First-principles data

At the r2SCAN+rVV10 level, Ce(HPO3)2 [P-3m1] shows a depth of the self-trapped hole's level of 1.18 eV and a hole self-trapping energy of 0.37 eV. At the r²SCAN level, SrSbF5 [Pbcm] shows a depth of the self-trapped hole's level of 3.26 eV and a hole self-trapping energy of 1.43 eV. At the r²SCAN level, SrSm2Al2O7 [I4/mmm] shows a depth of the self-trapped hole's level of 1.69 eV and a hole self-trapping energy of 0.55 eV. According to r²SCAN, BaY2Si3O10 [P21/m] has a depth of the self-trapped hole's level of 2.49 eV and a hole self-trapping energy of 1.07 eV. According to r²SCAN, Ba3Tm2O5Cl2 [I4/mmm] has a depth of the self-trapped hole's level of 1.78 eV and a hole self-trapping energy of 0.67 eV.